Computed values

HSE06 run on Si₂Ge≡Si• centre near the interface of SiO2 on Si0.5Ge0.5(001) pseudomorphically strained to Si, 0.8 Å into the Si0.5Ge0.5 from interface 2, total charge 0, reaction: Si• + H2 → Si-H + H (remark: one path at one site in one model; this method missed its lab check) finished: reaction energy referenced to isolated reactants, with the products fully separated = 1.16 eV
PBEsol run on a single Al adatom on Al(111) under 3% of biaxial tension (remark: the same calculation in r2SCAN+rVV10 missed its lab check on metal adatoms) finished: adatom adsorption energy E_ads (gas-phase atom as zero, negative if bound) = -3.154 eV
ωB97M-V//r2SCAN+rVV10 run on WCl5 on clean GaN(10-10), coverage 1.01 per nm², reacted: split into WCl4 (on Ga and N) and Cl (on Ga), 1 W-Cl bond opened (remark: not checked against measurements; other products may be lower) finished: reactive adsorption energy from the gas (negative if exothermic) = -4.91 eV
r2SCAN run on amorphous oxide with a metal composition of In:Ga:Zn = 2:1:3, In atom (bonded to 6 O; 3.21 Å from the defect) at interstitial H (charge -1; as H on metal; nearest metals Zn at 1.7 Å, In at 1.8 Å, Zn at 2.7 Å, Zn at 2.8 Å and Zn at 3.0 Å) (remark: not checked against measurements; a learned potential made the glass; usually not the lowest form at this charge; includes a lasting rearrangement of the glass; without the cell's charged background, about 0.2 eV higher per unit of positive charge; with the core hole its sign may differ) finished: initial-state In 1s core-level binding energy shift relative to the In average in the defect-free film = 0.01 eV, initial-state In 1s core-level shift (CLS) from the same atom's binding energy in the pristine structure = -0.08 eV
LAK on r2SCAN geometries run on In-Zn-O in the amorphous phase (In:Zn at. ratio 1:2), O atom (bonded to 4 Zn; 3.22 Å from the defect) at interstitial H (charge -1; as H on metal; nearest metals Zn at 1.7 Å, Zn at 1.7 Å, Zn at 2.6 Å, Zn at 2.7 Å and Zn at 2.9 Å) (remark: such values missed their lab check; a learned potential made the glass; usually not the lowest form at this charge; includes a lasting rearrangement of the glass) finished: nuclear quadrupole coupling constant C_Q of ¹⁷O = -1.82 MHz
rev-vdW-DF2 run on CH adsorbed on silicon-terminated TaSi2(10-12) after deposition of 15.7 at./nm² of silicon, lateral cell area: 1.53 nm² (remark: the surface itself rearranges; the layer rearranges into a higher form than its reference, and a lower one may exist; an adsorbed state may be short-lived; the layer has a lower arrangement that the search missed; the layer is metastable) finished: net atoms-in-molecules (AIM) charge of the adsorbate = -1.92 e, work function change upon adsorption, ΔΦ = -0.11 eV, top harmonic vibrational frequency of the adsorbed species = 2971 cm^-1
HSE06 run on beta-Ga2O3 [C2/m], Fe_Ga–Li_Ga pair, charge 0, spin 5/2, on the Ga site with 4 O at a mean 1.84 Å and the Ga site with 6 O at a mean 2.00 Å, about C1 symmetry, nucleus: O with 2 Ga at 1.83 to 1.98 Å and 1 Fe at 1.94 Å, 1.94 Å from the atom with the most spin finished: isotropic hyperfine interaction with the oxygen-17 nucleus = -12.9 MHz, electron–nuclear dipolar coupling constant T for ¹⁷O (A∥ = A_iso + 2T) = -1.89 MHz, ¹⁷O quadrupolar coupling constant CQ = 5.15 MHz, ηQ = 0.45, Voronoi spin population of the atom = 0.117 electrons, s-projected spin magnetization within the atom's PAW sphere = 0.008 electrons
PBEsol ΔSCF on r2SCAN+rVV10 geometries run on amorphous SiO2 surface with OH at an areal density of 4.1 nm⁻², C atom (in a molecule with no bond to the surface; bonded to 3 H and C; one of 3 alike) of intact adsorbed tBuOH, coverage 0.69 × 10¹⁴ cm⁻² (remark: not checked against measurements; one small patch, and a learned potential made the glass; the surface is metastable, as it has a lower form) finished: core-level C 1s binding-energy shift (relative to C bonded to 3 H and C in gaseous tBuOH) = -0.12 eV
LDA on r2SCAN+rVV10 geometries run on a free-standing (101) film of 6 cation layers cut from tetragonal (P42/nmc) ZrO2, indexed on a 3.6 × 3.6 × 5.2 Å cell, with 2 H2O taken up on each face, doped with 2 Y for Zr and 1 O vacancy per 45 Å² cell, dopants in the middle layers (remark: not checked against measurements; sensitive to the arrangement of H) finished: magnitude of the dopant-induced change in the vacuum potential step across the slab = 0.33 eV
r2SCAN on HSE06 geometries run on c-In2O3, point defect Br_O, charge +2, spin 1/2, about C1 symmetry, nucleus: In with 4 O at 2.05 to 2.13 Å and 1 Br at 2.48 Å, 2.54 Å from the atom with the most spin finished: quadrupolar coupling constant CQ of ¹¹⁵In = 339 MHz, Voronoi spin population of the atom = -0.001 electrons
transition-state theory on r2SCAN+rVV10 run on Si(110) with a monolayer of H (one on each outermost Si atom), etch step (*Si)SiF3 + HCl(g) → *SiH + SiClF3(g) (HCl breaking the last Si-Si back bond; once the site has reacted with 2 HF), 1.25 nm² slab model (remark: this method missed its lab check on barriers; a lower path may exist) finished: base-10 logarithm of the reaction rate in s⁻¹ per unoccupied site, starting from the gaseous reactant at 1 Torr and 25 °C = -38.8, base-10 logarithm of the reaction rate in s⁻¹ per unoccupied site, starting from the gaseous reactant at 1 Torr and 250 °C = -21.1, base-10 logarithm of the reaction rate in s⁻¹ per unoccupied site, starting from the gaseous reactant at 1 Torr and 600 °C = -11.4, log base 10 of the per-second reaction rate constant of the adsorbed species at 25 °C = -32.5, log base 10 of the per-second reaction rate constant of the adsorbed species at 250 °C = -13.8
HSE06 run on cubic Y2O3 [Ia-3], Mn on Y's site, charge -1, spin 5/2, on the Y site with 6 O at a mean 2.28 Å, about S6 symmetry, nucleus: O with 3 Y at 2.22 to 2.29 Å and 1 Mn at 2.30 Å, 2.3 Å from the atom with the most spin, mean of 6 alike finished: principal component of A(¹⁷O) with the smallest absolute value = -4.64 MHz, intermediate-magnitude principal value of the ¹⁷O hyperfine tensor = -4.74 MHz, ¹⁷O HFC principal value Aii (greatest in magnitude) = -7.24 MHz, core spin-polarisation contribution to A_iso(¹⁷O) = 0.66 MHz
PBEsol run on hydrogen-covered (100) face of Si0.5Ge0.5 (2×1 phase, one H bound to each dimer atom), band of the rock of CH3 bonded to C (mixed with the rock of CH2 bonded to C and N; one mode per cell) at the reacting site after the step Si-H* + Hf(NEtMe)4 → Si-Hf(NEtMe)3* + HNEtMe, A_cell = 1.2 nm² (remark: one random arrangement of the alloy; the product may have lower forms) finished: harmonic wavenumber = 762 cm^-1
r2SCAN-D4/SMD//B3LYP-D4 run on Hf-O cleavage reaction in the wet etch of Hf silicate by aqueous HF2⁻ (model cluster HfF3-OSi(OH)3), 3 extra explicit H2O, [etchant] = 1 M, incoming ligand coordinates to the metal first (remark: this method missed its lab check; includes the metal's uptake of water; the metal may hold too few waters; forms with a further bridge, which can be much lower, were left out) finished: relative Gibbs energy of TS4 (Hf-O bond breaking, 25 °C, separated reactants set to zero) = -113.4 kJ/mol
r2SCAN+rVV10 run on a free-standing (100) film of 6 cation layers cut from polar orthorhombic (Pca21) HfO2, polar axis c, 1×2 cell, bare, doped with 1 N for O and 1 F for O per 51 Å² cell, dopants in the outermost cation layer (remark: not checked against measurements) finished: dopant-induced mean bond-vector change of cation layer 1 (layers counted from the face near the dopants) = 0.13 angstrom, dopant-induced mean bond-vector change of cation layer 2 (layers counted from the face near the dopants) = 0.08 angstrom, dopant-induced mean bond-vector change of cation layer 3 (layers counted from the face near the dopants) = 0.03 angstrom, dopant-induced mean bond-vector change of cation layer 4 (layers counted from the face near the dopants) = 0.01 angstrom, dopant-induced mean bond-vector change of cation layer 5 (layers counted from the face near the dopants) = 0.00 angstrom, dopant-induced mean bond-vector change of cation layer 6 (layers counted from the face near the dopants) = 0.00 angstrom
r2SCAN-D4//ωB97X-D3(BJ) run on the gas-phase dissociative ionization e⁻ + PMe2(NiPr2) → PMe2 + NiPr2⁺ (rearranged) + 2 e⁻ (remark: not checked against measurements) finished: reaction threshold energy from thermochemistry at 0 K = 7.30 eV